When Au4AgCu3Hf4Mg4 (space group P-43m) is calculated with rMS-RPBEl, the calculated E_gap is 0.00 eV.
When Co2Ta (space group Fd-3m) is calculated with HISS, the calculated E_gap is 0.00 eV.
We ran HSE06 hybrid DFT on AlBSb2 (space group R3m) (remark: doubtful) and found that its calculated E_gap is 0.41 eV.
We ran HSE06 hybrid DFT on In4GaP4Sb (space group Imm2) and found that its calculated E_gap is 0.77 eV.
As measured, unstrained BaSi2 (phase not stated) has a band gap of 1.3 eV (indirect, approximate). We ran HSE06 hybrid DFT on BaSi2 (space group P4332) (+1.2% biaxial strain in the (001) plane) and found that its calculated E_gap is 0.35 eV.
We ran vdW-DF on WNb2HfC3 (space group R3m) and found that its calculated E_gap is 0.00 eV.
We ran HSE06+D3 on TlNaBr2Cl2 (space group Cm) and found that its calculated E_gap is 2.87 eV.
When C14H20CuF12N2O2 (space group P2/c) (under an applied pressure of 1.5 GPa) is calculated with HSE03, the calculated E_gap is 3.45 eV.
As measured, BiAgCs2Cl6 (double perovskite, Fm-3m) has a band gap of 2.77 eV. We ran TASK on BiAgCs2Cl6 (space group P4/mmm) (P4/mmm chemical order, 33% hetero-pairs) and found that its calculated E_gap is 0.00 eV.
We ran AM05 on ordered Mg0.6Hg0.4Se0.2Te0.8 (space group R3m) ((0001) biaxial strain, ε = +2%) and found that its calculated E_gap is 0.62 eV.
When ordered Ta8Al0.5Ga0.5 (space group C2/m) (under an applied pressure of 2.5 GPa) is calculated with DFT (PBEsol), the calculated E_gap is 0.00 eV.
We ran HSE06 hybrid DFT on ZrTiFe2Ir2In2 (space group P-4m2) (on the lattice of ZrTiFe2Ir2Al2) (remark: doubtful) and found that its calculated E_gap is 1.03 eV.
We ran HSE06+D3 on CF2OS (space group P21/c) ((010) plane strained biaxially by -2.25%, remaining dimensions unchanged) and found that its calculated E_gap is 4.95 eV.
When AlRhPtRu (space group F-43m) (in the unit cell of RuPtNiAl) is calculated with HSEsol, the calculated E_gap is 0.00 eV.
When Sn2GeSe6 (space group P-3m1) is calculated with DFT-LDA, the calculated E_gap is 0.00 eV.
We ran DFT-LDA on PbMnSr (space group P4/nmm) (remark: not the ground state) and found that its calculated E_gap is 0.00 eV.